Computed values

Compound; Space group; Theory; Volume [Å3/atom]
HfZr2TiO8; Pm, no. 6; GGA-PBEsol; 19.7